Simulation summary

## bare Ru(0001) slab, reaction [C2H5S]* + Ru(tmm)(CO)3 → [C2H5S]Ru(tmm)(CO)2* + CO (Ru(tmm)(CO)3 = tricarbonyl(trimethylenemethane)ruthenium) at a full inhibitor layer of diethyl disulfide (bound by Et2S2 → 2 C2H5S*; 2.5 per nm²), simulation cell cross-section 1.57 nm²
rev-vdW-DF2//r2SCAN+rVV10 results
remark: not checked against measurements; from a constrained structure, not a true saddle
saddle-point energy relative to the isolated reactants: 3.02 eV
activation energy E$_a$ referenced to the adsorbed state: 3.37 eV

## amorphous HfO$_2$ with 6.7 OH/nm², reaction O-H* + LaCp3 → O-La(C5H5)2* + CpH (LaCp3 = tris(cyclopentadienyl)lanthanum) at a full inhibitor layer of (dimethylamino)trimethylsilane (bound by SiMe3(NMe2) + H* → SiC3H9* + C2H7N; 2.5 per nm²), less one molecule per cell,, 1.19 nm² slab cell, gas phase at 10 Pa
transition-state theory on ωB97M-V//r2SCAN+rVV10 results
remark: not checked against measurements; one patch of a glass that a learned potential made; with estimated vibrations
Arrhenius activation energy for reaction from the adsorbed state (250 °C): 1.24 eV
log10 of the forward rate constant from the adsorbed state (s⁻¹) at 250 °C: 1.1
log k$_b$ (base 10, backward reaction, s⁻¹) at 250 °C: 7.2
log10 of the reactive sticking coefficient at 250 °C: -4.3

## amorphous SiO2 with 4.1 OH per nm², reaction O-H* + Y(MeCp)3 → O-Y(MeCp)2* + MeCpH (Y(MeCp)3 = tris(methylcyclopentadienyl)yttrium) at a full inhibitor layer of (dimethylamino)trimethylsilane (bound by SiMe3(NMe2) + H* → SiC3H9* + C2H7N; 2.8 per nm²), less one molecule per cell,, 1.45 nm² cell, gas at 10 Pa
transition-state theory on r2SCAN+rVV10 results
remark: not checked against measurements; one patch of a glass that a learned potential made; the slab has a lower form; with estimated vibrations
Arrhenius activation energy for reaction from the adsorbed state (250 °C): 0.76 eV
log10 of the pre-exponential factor for the reaction from the adsorbed state in s⁻¹ at 250 °C: 11.1
log10 of the forward rate constant from the adsorbed state (s⁻¹) at 250 °C: 3.8
log k$_b$ (base 10, backward reaction, s⁻¹) at 250 °C: 6.4
log10 of the reactive sticking coefficient at 250 °C: -6.5

## bare W(110) slab, reaction MoO2Cl2 → MoOCl2* + O* at a full inhibitor layer of butanethiol (bound by BuSH → C4H9S* + ½ H2; 6.1 per nm²), simulation cell cross-section 1.48 nm²
r2SCAN+rVV10 results
remark: not checked against measurements; the inhibitors move aside, over an unknown barrier; the top may be a constrained point on the way into the layer
saddle-point energy relative to the isolated reactants: 1.83 eV
ΔE$_{TS}$ = E$_{TS}$(with inhibitor) − E$_{TS}$(without inhibitor), best site on each surface: 6.86 eV

## bare TiN(100) surface, tricarbonyl(trimethylenemethane)ruthenium adsorbed on a full inhibitor layer of pinacolborane (bound by HBpin → HBpin*; 2.2 per nm²), simulation cell cross-section 1.78 nm²
transition-state theory on optB88-vdW//r2SCAN+rVV10 results
remark: not checked against measurements; with estimated vibrations
log10 of the rate coefficient for molecular desorption in s⁻¹ at 150 °C: 12.7

## bare Cu(111) slab, reaction [C6H5N]H* + Cu(hfac)2 → [C6H5N]Cu(hfac)* + Hhfac (Cu(hfac)2 = bis(hexafluoroacetylacetonato)copper) at a full inhibitor layer of aniline (bound by aniline → C6H6N* + ½ H2; 5.4 per nm²), 1.48 nm² slab cell, gas phase at 10 Pa
transition-state theory on rev-vdW-DF2//r2SCAN+rVV10 results
remark: not checked against measurements; a lower path may exist; from a constrained structure, not a true saddle; with estimated vibrations
log10 of the reactive sticking coefficient at 250 °C: -54.9